DFT results

When TiPtAl in P6₃/mmc, No. 194 is calculated with r2SCAN, from the optical spectrum, the plasma frequency of the conduction electrons is 5.33 eV.
When CsKO in F4̄3m, No. 216 is calculated with r2SCAN+rVV10, the net magnetic moment μ is 0.00 Bohr magnetons per atom.